NH3-induced Si-Cl cleavage in Si(SiH3)3-Cl (halogen-etched Si cluster model, aqueous), associative attack at 1 molar etchant, with 3 more water molecules included explicitly by PBE0-D3(BJ)/SMD//B3LYP-D4 (remark: this method missed its lab check; the change with temperature is unreliable; rough, as its top isn't a saddle) => log10 of the per-bond transition state theory rate in s⁻¹ at 80 °C in 1 M etchant 5.0
2H-MoTe2 in P63/mmc, interstitial N by hybrid DFT (HSE06) (remark: not converged with the cell's size; a lower state may be missing; this method missed its lab check) => ε(0/-1) − Ev 0.86 eV, Ec − ε(0/-1) 0.35 eV
gaseous Al2(C8H18As)2(Et)4 (C8H18As has SMILES CC(C)(C)[As-]C(C)(C)C), from the P2/c crystal, 2 f.u. per primitive cell, hypothetical, assumed isostructural with the In analogue by rev-vdW-DF2 => magnitude of the molecular dipole 0.16 D, ⟨Al–C⟩ 2.002 Å, ⟨Al–As⟩ 2.587 Å
Mg_3 cluster on a 1T-SnS2 monolayer, energetically lowest form found, including reactive binding to the surface by DFT-PBEsol (remark: the same calculation in r2SCAN+rVV10 missed its lab check; it reacts with the surface, and a lower structure may well be missing) => per-atom dissociation energy of the supported cluster into isolated adatoms 0.60 eV, excess energy per atom relative to the bulk metal -1.15 eV, binding energy per atom relative to free atoms (positive = bound) 2.86 eV
added hydrogen atom in amorphous Ru80P20, mean of per-cell values, equilibrium occupation probability of 0.5 for the minimum-energy site, ideal gaseous H2 by DFT (r2SCAN) (remark: this method missed its lab check on diffusion barriers; a learned potential made the glass) => lg(p_gas/bar) at 25 °C 6.2, lg(p_gas/bar) at 100 °C 6.3, lg(p_gas/bar) at 400 °C 6.4
dissociation of adsorbed Ni(PF3)3 into adsorbed Ni(PF3)2 and PF3 on the Al-terminated Ni2Al3(10-11) surface by rev-vdW-DF2 (remark: this method puts whole depositions too far uphill; an adsorbate has partly split) => reaction energy with each species adsorbed separately -2.00 eV
gaseous Pt(CO)2(thf), name: dicarbonyl(tetrahydrofuran)platinum by ωB97M-V//ωB97X-D3(BJ) => energy of the optimised cation relative to the vertically ionised molecule -1.25 eV, ΔE for relaxation of the anion from the neutral geometry to a weakly bound fragment complex -0.69 eV
post-reaction complex of the ligand exchange InHF2 + AlH3 → InH2F + AlH2F in the gas phase, spin-zero state by ωB97X-D3(BJ) => entropy with respect to the infinitely separated reactants (298 K, 1 bar) -143.0 J/(mol K), In–Al distance for the extra bond between the two reactants 2.90 Å, MBO(In–Al) for the additional bond between reactants 1 and 2 0.18, In–H distance for the extra bond between the two reactants 1.89 Å, MBO(In–H) for the additional bond between reactants 1 and 2 0.46, F–Al distance for the extra bond between the two reactants 1.75 Å
an interstitial O2 molecule in amorphous Ga-Zn oxide (Ga:Zn = 1:2), Fermi level at the conduction band minimum, against O2 gas by HISS (remark: a learned potential made the glass; not checked against measurements, and a related check on crystals missed; without dispersion) => standard deviation among sites neighboring voids of the formation energy of the defect with charge 0 0.33 eV, standard deviation among sites neighboring voids of the formation energy of the defect with charge -1 0.37 eV, standard deviation among sites neighboring voids of the formation energy of the defect with charge -2 0.37 eV
non-crystalline In-Ga oxide of metal composition In:Ga = 1:5, In atom (bonded to 6 O; 2.88 Å from the defect) at an O vacancy (charge +2; the missing O was bonded to 2 In and 2 Ga; nearest metals Ga at 1.7 Å, Ga at 2.2 Å, In at 2.5 Å, In at 2.9 Å and Ga at 3.1 Å) by LAK on r2SCAN geometries (remark: such values missed their lab check, which had only other elements; a learned potential made the glass; includes a lasting rearrangement of the glass) => ¹¹⁵In C_Q -130 MHz
Ga2O3 in the amorphous phase, O atom (neighbours Ga at 1.85 Å (which has 4 O), Ga at 1.85 Å (4 O), Ga at 1.94 Å (4 O); 2.19 Å from the defect) at an O vacancy holding one H (charge +1; as H on metal; the missing O was bonded to 3 Ga; nearest metals Ga at 1.8 Å, Ga at 2.2 Å, Ga at 2.3 Å, Ga at 3.1 Å and Ga at 3.6 Å) by LAK ΔSCF on r2SCAN geometries (remark: not checked against measurements; a learned potential made the glass; without the cell's charged background, about 0.2 eV higher per unit of positive charge) => ΔBE(O 1s) relative to the O mean in the defect-free film 0.78 eV
aqueous-phase hydrolysis of the Cd-Se linkage by water in the Cd(OH)(H2O)2-SeH cluster representing CdSe, model with 3 extra explicit waters, bond hydrolysis in pure water by ωB97M-V/SMD//B3LYP-D4 (remark: this method missed its lab check; the change with temperature is unreliable; the metal has fewer neighbors than in many solids, so may react far more easily than its film; the metal may hold too few waters; ωB97M-V's barriers on metals are below measured ones) => largest free energy barrier at 80 °C measured from the reactants or any preceding minimum 60.2 kJ/mol, lg(k/s⁻¹) per bond from Eyring theory in pure H2O at 80 °C 4.0, largest free energy barrier at 160 °C measured from the reactants or any preceding minimum 75.2 kJ/mol, lg(k/s⁻¹) per bond from Eyring theory in pure H2O at 160 °C 3.9